Calculated properties

| formula | system | functional | remark | total energy minus that of the AbC AcB-stacked structure, both at -2 V/nm [meV per unit cell] | total energy minus that of the AbC AcB-stacked structure, both at -1 V/nm [meV per unit cell] | total energy minus that of the AbC AcB-stacked structure, both at -0.4 V/nm [meV per unit cell] | total energy minus that of the AbC AcB-stacked structure, both at 0 V/nm [meV per unit cell] | total energy minus that of the AbC AcB-stacked structure, both at 0.4 V/nm [meV per unit cell] | total energy minus that of the AbC AcB-stacked structure, both at 1 V/nm [meV per unit cell] |
|---|---|---|---|---|---|---|---|---|---|
| an antiparallel bilayer of PtS2 midway between AbC AcB and AbC BaC stacking | sites lettered from the bottom, anions in capitals, in an applied vertical field D/ε0, positive upward, atoms held fixed | DFT-LDA | not checked against measurements | 28.30 | 29.20 | 29.72 | 30.05 | 30.38 | 30.86 |
| midpoint configuration between AbC AcB and AbC BaC in antiparallel-stacked bilayer SnSe₂ | bottom-up stacking notation, uppercase anions, clamped-ion calculation in an external out-of-plane field D/ε0 (up is positive) | rev-vdW-DF2 | not checked against measurements | 25.36 | 25.64 | 25.79 | 25.88 | 25.97 | 26.08 |